1. Lu$_{2}$CuMnO$_{5}$ (P$\bar{6}$m2): r²SCAN+U mean atomic volume 13 Å^3/atom